GaHf4C2 (space group Cmcm) by r²SCAN → bulk modulus 175 GPa
Ca4P2Te (space group I-42d) by r2SCAN+rVV10 → conduction-band effective mass parallel to the ab plane 1.6 m_e, effective electron mass in the c direction 1.5 m_e
NpCeSr2P4 (space group P2/m) by r2SCAN+rVV10 → shortest Np–P distance 2.82 Å, shortest Ce–P distance 2.85 Å, shortest Sr–P distance 3.09 Å
In2TlZr3 (space group P4/mmm) by r²SCAN → formation energy -0.34 eV/atom
MnCd3Cl8 (space group R-3m) by r2SCAN+U+rVV10 → average electron effective mass 0.41 m_e
B2 RuV (space group Pm-3m) by r²SCAN → Fermi-level density of states 0.97 per eV per atom
Y2PS (space group R-3m) by r²SCAN → interband contribution to ε2 at 3 eV 4.9, interband contribution to ε2 at 5 eV 7.1
Al8Rh2Si (space group C2/m) by r²SCAN → electric field gradient Vzz at Rh -2.69 ×10²¹ V/m², asymmetry parameter of the electric field gradient at Rh 0.52, electric field gradient Vzz at Si -2.18 ×10²¹ V/m², asymmetry parameter of the electric field gradient at Si 0.86
InIr4Ti5 (space group P4/mmm) by r²SCAN → saturation magnetic polarisation Js 0.012 T, P(EF) 6 %
Al4CuRhY2 (space group Amm2) by r²SCAN (remark: metallic, and in good metals electrons carry most of the heat) → Pugh ratio (K/G) 1.64, vl 5.81 km s⁻¹, shear sound velocity 3.37 km s⁻¹, mean sound velocity vm 3.74 km s⁻¹, Debye temperature 421 K, glass limit of κ_lat 1.0 W m-1 K-1
PbKCsO3 (space group C2/c) by r2SCAN shifted to the HSE06 gap → refractive index n (λ → ∞) 1.88, electronic dielectric constant 3.53, RI at 589 nm 1.95, Δn (long-wavelength limit) 0.094, double refraction for 589 nm light 0.110, Abbe number 13
MnN2H6F2 (space group C2/m) by r2SCAN+U+rVV10 → shortest N–H distance 1.01 Å, shortest H–F distance 1.89 Å, shortest Mn–F distance 2.17 Å